Calculated properties

crystal  space group  case  theory  remark  formation enthalpy [eV]
La2Ir4InAs3  P-4m2  neutral As vacancy (5-fold site), 30-atom cell, from the pure elements  r2SCAN meta-GGA  -  3.08
ZnNi4Ca2P3  #115  neutral missing Ni atom (site 2 of 3), 30-atom cell, chemical potentials of the pure elements  HSE06 hybrid DFT  doubtful: it includes the strain energy of another functional's geometry  1.18